Computed values

(111) Pt3O4 surface (Pm-3n, #223), 6.4 Å film | SOGGA | work function 5.5 eV
(10-10) Sc4RhCu2Ga surface (R-3m, #166), 5.3 Å film | SG4 | work function 3.3 eV
BaAgInP2 (C2/m, #12), neutral Ba vacancy (VBa), 30-atom cell | r2SCAN meta-GGA | mean outward shift of the defect site's first shell of neighbours 0.023 Å | largest shift of a host atom 0.309 Å
(0001) Sc4RhNi2 surface (R-3m, #166), 21.6 Å film | r2SCAN meta-GGA | mean distance to the nearest neighbour 2.694 Å | distance between the film's outermost nuclei 19.95 Å | shortest distance between two atoms 2.661 Å
Co3Ni2Si5 (P4/mmm, #123) | r2SCAN meta-GGA | lattice constant a 2.785 Å | lattice constant c 13.60 Å | density 6.839 g/cm³ | mean distance to the nearest neighbour 2.383 Å | shortest distance between two atoms 2.372 Å
(010) Pd2Au3Sn2 surface (C2/m, #12), 5.2 Å film | HSE12s | density of states within about 0.2 eV of the Fermi level 0.395 states/eV per atom
HfZr5P6 (C2/m, #12), Ta-on-Zr substitution (TaZr) (site 3 of 3), 1 in 15 | DFT (PBEsol) | substitution energy 1.9 eV
Ti2VO6 (P42/mnm, #136), neutral H interstitial (H(i)), 36-atom cell | r2SCAN meta-GGA | net spin moment of the cell 5 μB | largest spin moment on one atom 0.965 μB
Chevrel-phase NaMo6Se8, neutral Se vacancy (VSe) (next to 4 Mo), 30-atom cell, from the pure elements | PET-OMAD-S (machine-learned potential) | defect formation energy 2.9 eV
(010) ZnSnPSb surface (Cc, #9), 12.7 Å film | vdW-DF-cx | ionization potential 4.9 eV
Sc2Hf2Co3 (R-3m, #166) | r2SCAN meta-GGA | density of states within about 0.4 eV of the Fermi level 0.469 states/eV per atom
WPt2Si3 (Pmc21, #26) | r2SCAN meta-GGA | density of states within about 0.4 eV of the Fermi level 0.198 states/eV per atom
FeCr2Se4 (C2/m, #12) | PBEsol+DMFT | largest lasting moment of a d shell in the paramagnet 3.237 μB | largest instantaneous moment of a d shell 3.464 μB
In5PAs2Sb2 (Imm2, #44) | DFT (PBEsol) | elastic Debye temperature 225.6 K
WAlO4 (Cmmm, #65), B-on-O substitution (BO) (next to 1 Al and 2 W), 12.5% B | HSE06 hybrid DFT | density of states within about 0.4 eV of the Fermi level 0.195 states/eV per atom
In5AlP6 (R3, #146) | DFT (PBEsol) | mean electron mass 0.09 electron masses
TiV2Se6, Fe-on-vanadium substitution (Fe(V)) in a sheet, 1 in 6 | r2SCAN meta-GGA (remark: doubtful) | work function 5.2 eV
Mg4Cd6SeS3Te6 (C2) | TASK | theoretical band gap 2.6 eV
(110) zircon-type HoVO4 surface, 5.0 Å film | DFT (PBEsol) | ionization potential 6.5 eV
Zr4Te5S3 (Cm) | r2SCAN meta-GGA | density of states within about 0.4 eV of the Fermi level 0.199 states/eV per atom
Ga2Al4N3P3 (P3m1), In substituting for Ga (4-fold site), 1 in 8 | vdW-DF3-opt1 | substitution energy 1.2 eV
ScIn3S6 (P21/m, #11) | DFT (PBEsol) | mean electron mass 0.18 electron masses
(11-20) Al5P2Sb3 surface (R3m, #160), 8.3 Å film | HSE06 hybrid DFT | electron affinity 4.0 eV
Mg3Zn5S5Se3 (P3m1), neutral F interstitial, 48-atom cell | DFT (PBEsol) (remark: doubtful) | net spin moment of the cell 0.324 μB | largest spin moment on one atom 0.066 μB
Y5Sc3As2P6 (R-3m, #166) | DFT (PBEsol) | energy of formation -1.6 eV per atom
ZrSe3 (P21/m, #11), Li-on-Se substitution (LiSe) (site 2 of 3), 1 in 24 | r²SCAN+D3(BJ) (remark: doubtful) | substitution energy -1.3 eV
BaCa3Se4 (P4/mmm), neutral Ca vacancy (site 2 of 2), 32-atom cell | r2SCAN meta-GGA | mean outward shift of the defect site's first shell of neighbours 0.181 Å | largest shift of a host atom 0.460 Å
CuSiO3 (Pmma, #51), Ti-on-Si substitution (TiSi), 12.5% Ti | mBEEF (remark: not the ground state) | net spin moment of the cell 8 μB | largest spin moment on one atom 0.716 μB
Ca2MgCu3As4 (P-4m2, #115), Au-on-Cu substitution (AuCu) (4-fold site), 1 in 12 | AM05 | density of states within about 0.4 eV of the Fermi level 0.155 states/eV per atom
NbTeSeI2 (C2/m, #12) | DFT-LDA | hole mass (harmonic mean over directions) 1.167 m_e
(100) Ti2NbGe2 surface (P4/mbm, #127), 10.2 Å film | BEEF-vdW | work function 4.3 eV
Tl2O (R-3m, #166), two-dimensional (2D) nanosheet, 4 layers | rev-vdW-DF2 | mean distance to the nearest neighbour 2.552 Å | height between the outermost atoms 22.13 Å | mean spacing of the layers 6.364 Å